Task: estimate the r2SCAN+rVV10 result for the etch step (*O)3Si(SH) + HF(g) + H2O(g) → (*O)3SiF + H2O(g) + H2S(g) (HF replacing SH, with H2O as the proton's relay) on (101) surface of α-cristobalite SiO<sub>2</sub> with a single-silanol density of 4.9 nm⁻² (1.63 nm² cell) (remark: charges from the smooth valence density).
Answer: Bader effective charge of the reacting Si atom at the reaction's saddle point 3.18 e, Bader effective charge of the reacting S atom at the reaction's saddle point -0.48 e, Bader effective charge of the reacting F atom at the reaction's saddle point -0.85 e and Bader effective charge of the reacting O atom at the reaction's saddle point -1.28 e